Calculations on the point defect Rh_Ru in ruthenium monoaluminide (space group Pm-3m, no. 221) with r2SCAN (remark: not checked against measurements) yield a defect formation energy relative to the lowest-energy Rh site at the Ru-rich limit where a native defect becomes spontaneous of 0.00 eV, a defect formation energy relative to the lowest-energy Rh site at the Al-rich limit where a native defect becomes spontaneous of 0.00 eV and a formation energy relative to the most stable Rh site, at the midpoint of the chemical potential range of 0.00 eV.
Calculations on the point defect Rh_Co in cobalt disilicide (space group Fm-3m, no. 225) with PBEsol (remark: not checked against measurements) yield a defect formation energy relative to the lowest-energy Rh site at the Co-rich limit where a native defect becomes spontaneous of 0.00 eV, a defect formation energy relative to the lowest-energy Rh site at the Si-rich limit where a native defect becomes spontaneous of 0.00 eV and a formation energy relative to the most stable Rh site, at the midpoint of the chemical potential range of 0.00 eV.
With RPBE, we obtain for the point defect Rh_Mo in moly disilicide (space group I4/mmm, no. 139) (remark: not checked against measurements) a defect formation energy relative to the lowest-energy Rh site at the Mo-rich limit where a native defect becomes spontaneous of 2.01 eV, a defect formation energy relative to the lowest-energy Rh site at the Si-rich limit where a native defect becomes spontaneous of 0.00 eV and a formation energy relative to the most stable Rh site, at the midpoint of the chemical potential range of 0.00 eV.
Calculations on the point defect Rh_Si in titanium disilicide (space group Fddd, no. 70) (cell axes in order of increasing length a, b, c) with RPBE (remark: not checked against measurements) yield a defect formation energy relative to the lowest-energy Rh site at the Ti-rich limit where a native defect becomes spontaneous of 0.00 eV, a defect formation energy relative to the lowest-energy Rh site at the Si-rich limit where a native defect becomes spontaneous of 4.53 eV and a formation energy relative to the most stable Rh site, at the midpoint of the chemical potential range of 2.00 eV.